- ErAlO3 (space group R-3c): rigid-ion Morse (force field) lowest zone-center optical phonon frequency (negative if imaginary) -89.05 cm^-1
- Sc5AuS8 (space group F-43m): DFT-r2SCAN lowest zone-center optical phonon frequency (negative if imaginary) 51.49 cm^-1, direction-averaged lattice contribution to the thermal conductivity at 300 K 0.896 W/m-K, mean κ_lat of the monoisotopic crystal at T = 300 K 0.897 W/m-K
- Mg2Sc2Ni (space group I4/mmm), +1% biaxial strain in the (001) plane: DFT-PBEsol lowest zone-center optical phonon frequency (negative if imaginary) 115.4 cm^-1
- BaAs2O4 (space group R-3m): r²SCAN+D3(BJ) (remark: doubtful: two programs disagree under rVV10) lowest zone-center optical phonon frequency (negative if imaginary) -144.5 cm^-1
- Mg2Zn3Se3Te2 (space group R3m): DFT-r2SCAN lowest zone-center optical phonon frequency (negative if imaginary) 27.50 cm^-1
- Hf3TiN3 (space group R3m): DFT-PBEsol lowest zone-center optical phonon frequency (negative if imaginary) 35.70 cm^-1
- InGa3P2As2 (space group R3m): DFT-r2SCAN lowest zone-center optical phonon frequency (negative if imaginary) 44.78 cm^-1
- Pd9AlIn2 (space group Immm), +2.4% equibiaxial strain in (001), other strain components zero: PET-MAD-S 1.6 (machine-learned potential) lowest zone-center optical phonon frequency (negative if imaginary) 58.82 cm^-1
- Sr4BiTe2Br (space group I4/mmm): r²SCAN+D4 lowest zone-center optical phonon frequency (negative if imaginary) 46.89 cm^-1, ε_∞ (isotropic average) 5.959, directionally averaged long-wavelength refractive index 2.441
- kesterite Ag2ZnSiS4: DFT-HSE06 lowest zone-center optical phonon frequency (negative if imaginary) 37.85 cm^-1
- Ti3SnC (space group Pm-3m): DFT-PBEsol lowest zone-center optical phonon frequency (negative if imaginary) 170.1 cm^-1
- Mg4AuGa (space group I422): DFT-HSE06 lowest zone-center optical phonon frequency (negative if imaginary) 92.70 cm^-1
- Ge4PbC3 (space group P3m1): DFT-r2SCAN lowest zone-center optical phonon frequency (negative if imaginary) 55.20 cm^-1
- Cu2HgBrCl2I (space group P1), (001) biaxial strain, ε = +0.8%: DFT-HSE06 lowest zone-center optical phonon frequency (negative if imaginary) 32.01 cm^-1
- HfTaCd (space group P4/nmm): MACE-MPA-0 (machine-learned potential) (remark: doubtful: it relaxed to a cell whose proportions differ from the given one's by over 8%) lowest zone-center optical phonon frequency (negative if imaginary) 56.26 cm^-1
- TaW2Mo (space group Imm2): EAM (force field) lowest zone-center optical phonon frequency (negative if imaginary) 123.5 cm^-1